First-principles data

r²SCAN run on wurtzite AlN with Y on 33.3% of the cation sites, (0001) film at -3% biaxial strain, one quasi-random Al32Y16N48 cell, uniform polarization reversal through the layered hexagonal structure (remark: the same calculation in r2SCAN+rVV10 missed its lab check; real films switch at far lower fields) finished: intrinsic coercive field from the maximum slope of the switching path, forward = 46.6 MV/cm, intrinsic coercive field for backward switching, from the steepest slope of the energy path = 48.8 MV/cm
r²SCAN run on Pca2₁ Hf0.75Zr0.25O2 with 6.25% Sc on cation sites, compensated by vacancies on 1.56% of O sites, stress-free, one quasi-random Hf23Zr7Sc2O63 cell, uniform polarization reversal through the tetragonal structure (remark: the same calculation in r2SCAN+rVV10 missed its lab check; real films switch at far lower fields) finished: intrinsic coercive field from the maximum slope of the switching path, forward = 13.4 MV/cm, intrinsic coercive field for backward switching, from the steepest slope of the energy path = 13.1 MV/cm
PBEsol run on polar orthorhombic (Pca21) ZrO2 with Al on 12.5% of the cation sites and compensating vacancies on 3.12% of the O sites, with the dopants filling adjacent cation planes in turn, normal to the polar phase's c axis, stress-free, Zr28Al4O62 cell, uniform polarization reversal with oxygen crossing the cation planes, through Pbcm (remark: the same calculation in r2SCAN+rVV10 missed its lab check; the polar phase is strongly distorted; real films switch at far lower fields) finished: intrinsic coercive field from the maximum slope of the switching path, forward = 13.1 MV/cm, intrinsic coercive field for backward switching, from the steepest slope of the energy path = 13.1 MV/cm
LDA run on Pca2₁ HfO2 with 6.25% Y on cation sites, compensated by vacancies on 1.56% of O sites, (001) film at +1% biaxial strain, one quasi-random Hf30Y2O63 cell, uniform polarization reversal with the polar and spacer layers swapping roles (remark: the same calculation in r2SCAN+rVV10 missed its lab check; real films switch at far lower fields) finished: intrinsic coercive field from the maximum slope of the switching path, forward = 22.7 MV/cm, intrinsic coercive field for backward switching, from the steepest slope of the energy path = 19.6 MV/cm
r²SCAN run on Pca2₁ ZrO2 with 3.12% Y on cation sites and 1.56% H on anion sites, stress-free, one quasi-random Zr31YO63H cell, uniform polarization reversal through the tetragonal structure (remark: the same calculation in r2SCAN+rVV10 missed its lab check; real films switch at far lower fields) finished: intrinsic coercive field from the maximum slope of the switching path, forward = 9.4 MV/cm, intrinsic coercive field for backward switching, from the steepest slope of the energy path = 9.0 MV/cm
r²SCAN run on polar orthorhombic (Pca21) HfO2 with Lu on 6.25% of the cation sites and compensating vacancies on 1.56% of the O sites, (001) film at -2% biaxial strain, one quasi-random Hf30Lu2O63 cell, uniform polarization reversal through the tetragonal structure (remark: the same calculation in r2SCAN+rVV10 missed its lab check; real films switch at far lower fields) finished: intrinsic coercive field from the maximum slope of the switching path, forward = 15.9 MV/cm, intrinsic coercive field for backward switching, from the steepest slope of the energy path = 13.0 MV/cm
r²SCAN run on wurtzite ZnO with Be on 25% of the cation sites, (0001) film at +2% biaxial strain, one quasi-random Zn36Be12O48 cell, uniform polarization reversal through the layered hexagonal structure (remark: the same calculation in r2SCAN+rVV10 missed its lab check; real films switch at far lower fields) finished: intrinsic coercive field from the maximum slope of the switching path, forward = 24.5 MV/cm, intrinsic coercive field for backward switching, from the steepest slope of the energy path = 26.1 MV/cm
r²SCAN+rVV10 run on Pca2₁ Hf0.75Zr0.25O2 with an uncompensated oxygen-vacancy concentration of 6.25% of the O sublattice, stress-free, one quasi-random Hf24Zr8O60 cell, uniform polarization reversal with oxygen crossing the cation planes, through Pbcm (remark: this method missed its lab check; real films switch at far lower fields) finished: intrinsic coercive field from the maximum slope of the switching path, forward = 13.9 MV/cm, intrinsic coercive field for backward switching, from the steepest slope of the energy path = 12.7 MV/cm
r²SCAN+rVV10 run on Pca2₁ Hf0.5Zr0.5O2 with 12.5% Ga on cation sites, compensated by vacancies on 3.12% of O sites, (001) film at -2% biaxial strain, one quasi-random Hf14Zr14Ga4O62 cell, uniform polarization reversal with the polar and spacer layers swapping roles (remark: this method missed its lab check; real films switch at far lower fields) finished: intrinsic coercive field from the maximum slope of the switching path, forward = 10.0 MV/cm, intrinsic coercive field for backward switching, from the steepest slope of the energy path = 24.3 MV/cm
PBEsol run on polar orthorhombic (Pca21) HfO2 with Al on 3.12% of the cation sites, Y on 3.12% of the cation sites and compensating vacancies on 1.56% of the O sites, stress-free, one quasi-random Hf30AlYO63 cell, uniform polarization reversal through the tetragonal structure (remark: the same calculation in r2SCAN+rVV10 missed its lab check; the tetragonal structure is distorted; real films switch at far lower fields) finished: intrinsic coercive field from the maximum slope of the switching path, forward = 17.8 MV/cm, intrinsic coercive field for backward switching, from the steepest slope of the energy path = 14.5 MV/cm
r²SCAN run on HfO2 (Pca2₁) doped with Sn at 6.25% of the cation sublattice, (111) film at -2% biaxial strain, one quasi-random Hf30Sn2O64 cell, uniform polarization reversal with the polar and spacer layers swapping roles (remark: the same calculation in r2SCAN+rVV10 missed its lab check; another path to the same state is lower; real films switch at far lower fields) finished: intrinsic coercive field from the maximum slope of the switching path, forward = 11.1 MV/cm, intrinsic coercive field for backward switching, from the steepest slope of the energy path = 11.1 MV/cm
PBEsol run on HfO2 (Pca2₁) doped with Ti at 6.25% of the cation sublattice, (111) film at -2% biaxial strain, one quasi-random Hf30Ti2O64 cell, uniform polarization reversal with oxygen crossing the cation planes, through Pbcm (remark: the same calculation in r2SCAN+rVV10 missed its lab check; real films switch at far lower fields) finished: intrinsic coercive field from the maximum slope of the switching path, forward = 17.8 MV/cm, intrinsic coercive field for backward switching, from the steepest slope of the energy path = 17.0 MV/cm
PBEsol run on Pca2₁ Hf0.5Zr0.5O2 with 6.25% Mg on cation sites, compensated by vacancies on 3.12% of O sites, (111) film at -2% biaxial strain, one quasi-random Hf15Zr15Mg2O62 cell, uniform polarization reversal with oxygen crossing the cation planes, through Pbcm (remark: the same calculation in r2SCAN+rVV10 missed its lab check; real films switch at far lower fields) finished: intrinsic coercive field from the maximum slope of the switching path, forward = 21.2 MV/cm, intrinsic coercive field for backward switching, from the steepest slope of the energy path = 15.9 MV/cm
r²SCAN run on polar orthorhombic HfO2 (space group Pca2_1) with 6.25% of the cations replaced by Y and 6.25% by Nb, (001) film at +2% biaxial strain, one quasi-random Hf28Y2Nb2O64 cell, uniform polarization reversal with the polar and spacer layers swapping roles (remark: the same calculation in r2SCAN+rVV10 missed its lab check; real films switch at far lower fields) finished: intrinsic coercive field from the maximum slope of the switching path, forward = 24.4 MV/cm, intrinsic coercive field for backward switching, from the steepest slope of the energy path = 34.0 MV/cm
LDA run on wurtzite AlN co-doped with Zn (25% of cation sites) and Sn (25% of cation sites), stress-free, one quasi-random Al24Zn12Sn12N48 cell, uniform polarization reversal through the layered hexagonal structure (remark: the same calculation in r2SCAN+rVV10 missed its lab check; real films switch at far lower fields) finished: intrinsic coercive field from the maximum slope of the switching path, forward = 27.7 MV/cm, intrinsic coercive field for backward switching, from the steepest slope of the energy path = 28.1 MV/cm
r²SCAN+rVV10 run on wurtzite ZnO with Cd on 25% of the cation sites, (0001) film at +2% biaxial strain, one quasi-random Zn36Cd12O48 cell, uniform polarization reversal through the layered hexagonal structure (remark: this method missed its lab check; real films switch at far lower fields) finished: intrinsic coercive field from the maximum slope of the switching path, forward = 17.6 MV/cm, intrinsic coercive field for backward switching, from the steepest slope of the energy path = 17.6 MV/cm
PBEsol run on selenium-substituted Zn0.67Mg0.33O in the wurtzite structure at an anion-site concentration of 8.33%, stress-free, one quasi-random Zn32Mg16O44Se4 cell, uniform polarization reversal through the layered hexagonal structure (remark: the same calculation in r2SCAN+rVV10 missed its lab check; real films switch at far lower fields) finished: intrinsic coercive field from the maximum slope of the switching path, forward = 21.0 MV/cm, intrinsic coercive field for backward switching, from the steepest slope of the energy path = 18.6 MV/cm
PBEsol run on polar orthorhombic (Pca21) Hf0.5Zr0.5O2 with Al on 6.25% of the cation sites and F on 3.12% of the anion sites, stress-free, one quasi-random Hf15Zr15Al2O62F2 cell, uniform polarization reversal through the tetragonal structure (remark: the same calculation in r2SCAN+rVV10 missed its lab check; the tetragonal structure is distorted; real films switch at far lower fields) finished: intrinsic coercive field from the maximum slope of the switching path, forward = 11.4 MV/cm, intrinsic coercive field for backward switching, from the steepest slope of the energy path = 11.2 MV/cm
r²SCAN run on polar orthorhombic HfO2 (space group Pca2_1) with 6.25% of the cations replaced by La and 6.25% by V, stress-free, one quasi-random Hf28La2V2O64 cell, uniform polarization reversal with the polar and spacer layers swapping roles (remark: the same calculation in r2SCAN+rVV10 missed its lab check; another path to the same state is lower; real films switch at far lower fields) finished: intrinsic coercive field from the maximum slope of the switching path, forward = 5.7 MV/cm, intrinsic coercive field for backward switching, from the steepest slope of the energy path = 11.6 MV/cm
r²SCAN+rVV10 run on wurtzite GaN co-doped with Sr (16.7% of cation sites) and Sn (16.7% of cation sites), stress-free, one quasi-random Ga32Sr8Sn8N48 cell, uniform polarization reversal through the layered hexagonal structure (remark: this method missed its lab check; real films switch at far lower fields) finished: intrinsic coercive field from the maximum slope of the switching path, forward = 35.5 MV/cm, intrinsic coercive field for backward switching, from the steepest slope of the energy path = 32.8 MV/cm
r²SCAN+rVV10 run on Pca2₁ ZrO2 with 6.25% Tm on cation sites, compensated by vacancies on 1.56% of O sites, stress-free, one quasi-random Zr30Tm2O63 cell, uniform polarization reversal with the polar and spacer layers swapping roles (remark: this method missed its lab check; real films switch at far lower fields) finished: intrinsic coercive field from the maximum slope of the switching path, forward = 7.1 MV/cm, intrinsic coercive field for backward switching, from the steepest slope of the energy path = 6.3 MV/cm
PBEsol run on Pca2₁ Hf0.5Zr0.5O2 with 6.25% Eu on cation sites, compensated by vacancies on 1.56% of O sites, stress-free, one quasi-random Hf15Zr15Eu2O63 cell, uniform polarization reversal through the tetragonal structure (remark: the same calculation in r2SCAN+rVV10 missed its lab check; the tetragonal structure is distorted; real films switch at far lower fields) finished: intrinsic coercive field from the maximum slope of the switching path, forward = 11.4 MV/cm, intrinsic coercive field for backward switching, from the steepest slope of the energy path = 7.6 MV/cm
r²SCAN+rVV10 run on polar orthorhombic HfO2 (space group Pca2_1) with 12.5% of the cations replaced by Y and 6.25% by Mo, stress-free, one quasi-random Hf26Y4Mo2O64 cell, uniform polarization reversal with oxygen crossing the cation planes, through Pbcm (remark: this method missed its lab check; real films switch at far lower fields) finished: intrinsic coercive field from the maximum slope of the switching path, forward = 18.8 MV/cm, intrinsic coercive field for backward switching, from the steepest slope of the energy path = 19.3 MV/cm
r²SCAN+rVV10 run on Pca2₁ Hf0.5Zr0.5O2 with 3.12% Be on cation sites, compensated by vacancies on 1.56% of O sites, (111) film at 0% biaxial strain, one quasi-random Zr16Hf15BeO63 cell, uniform polarization reversal with oxygen crossing the cation planes, through Pbcm (remark: this method missed its lab check; real films switch at far lower fields) finished: intrinsic coercive field from the maximum slope of the switching path, forward = 14.5 MV/cm, intrinsic coercive field for backward switching, from the steepest slope of the energy path = 14.6 MV/cm
PBEsol run on polar orthorhombic ZrO2 (space group Pca2_1) with 3.12% of the cations replaced by Mg and 3.12% by Mo, stress-free, one quasi-random Zr30MgMoO64 cell, uniform polarization reversal through the tetragonal structure (remark: the same calculation in r2SCAN+rVV10 missed its lab check; real films switch at far lower fields) finished: intrinsic coercive field from the maximum slope of the switching path, forward = 8.1 MV/cm, intrinsic coercive field for backward switching, from the steepest slope of the energy path = 8.0 MV/cm
PBEsol run on polar orthorhombic (Pca21) Hf0.5Zr0.5O2 with Zn on 3.12% of the cation sites and compensating vacancies on 1.56% of the O sites, (111) film at +2% biaxial strain, one quasi-random Zr16Hf15ZnO63 cell, uniform polarization reversal with the polar and spacer layers swapping roles (remark: the same calculation in r2SCAN+rVV10 missed its lab check; another path to the same state is lower; real films switch at far lower fields) finished: intrinsic coercive field from the maximum slope of the switching path, forward = 12.8 MV/cm, intrinsic coercive field for backward switching, from the steepest slope of the energy path = 11.5 MV/cm
r²SCAN run on polar orthorhombic HfO2 (space group Pca2_1) with 3.12% of the cations replaced by Sr and 6.25% by Ta, stress-free, one quasi-random Hf29Ta2SrO64 cell, uniform polarization reversal with the polar and spacer layers swapping roles (remark: the same calculation in r2SCAN+rVV10 missed its lab check; another path to the same state is lower; real films switch at far lower fields) finished: intrinsic coercive field from the maximum slope of the switching path, forward = 11.8 MV/cm, intrinsic coercive field for backward switching, from the steepest slope of the energy path = 17.3 MV/cm
r²SCAN run on polar orthorhombic Hf0.5Zr0.5O2 (space group Pca2_1) with 6.25% of the cations replaced by La and 3.12% by W, stress-free, one quasi-random Zr15Hf14La2WO64 cell, uniform polarization reversal with the polar and spacer layers swapping roles (remark: the same calculation in r2SCAN+rVV10 missed its lab check; real films switch at far lower fields) finished: intrinsic coercive field from the maximum slope of the switching path, forward = 7.9 MV/cm, intrinsic coercive field for backward switching, from the steepest slope of the energy path = 8.2 MV/cm
PBEsol run on wurtzite GaN co-doped with Li (2.08% of cation sites) and Ti (4.17% of cation sites), stress-free, one quasi-random Ga45Ti2LiN48 cell, uniform polarization reversal through the layered hexagonal structure (remark: the same calculation in r2SCAN+rVV10 missed its lab check; real films switch at far lower fields) finished: intrinsic coercive field from the maximum slope of the switching path, forward = 34.6 MV/cm, intrinsic coercive field for backward switching, from the steepest slope of the energy path = 34.7 MV/cm
r²SCAN+rVV10 run on polar orthorhombic (Pca21) ZrO2 with Nb on 6.25% of the cation sites and N on 3.12% of the anion sites, stress-free, one quasi-random Zr30Nb2O62N2 cell, uniform polarization reversal with oxygen crossing the cation planes, through Pbcm (remark: this method missed its lab check; real films switch at far lower fields) finished: intrinsic coercive field from the maximum slope of the switching path, forward = 13.5 MV/cm, intrinsic coercive field for backward switching, from the steepest slope of the energy path = 13.0 MV/cm
r²SCAN+rVV10 run on polar orthorhombic (Pca21) HfO2 with C on 1.56% of the anion sites and compensating vacancies on 1.56% of the O sites, stress-free, Hf32CO62 cell, uniform polarization reversal with the polar and spacer layers swapping roles (remark: this method missed its lab check; another path to the same state is lower; real films switch at far lower fields) finished: intrinsic coercive field from the maximum slope of the switching path, forward = 15.2 MV/cm, intrinsic coercive field for backward switching, from the steepest slope of the energy path = 15.2 MV/cm
r²SCAN+rVV10 run on polar orthorhombic (Pca21) ZrO2 with Sc on 6.25% of the cation sites and Cl on 3.12% of the anion sites, stress-free, one quasi-random Zr30Sc2O62Cl2 cell, uniform polarization reversal with the polar and spacer layers swapping roles (remark: this method missed its lab check; real films switch at far lower fields) finished: intrinsic coercive field from the maximum slope of the switching path, forward = 10.2 MV/cm, intrinsic coercive field for backward switching, from the steepest slope of the energy path = 1.0 MV/cm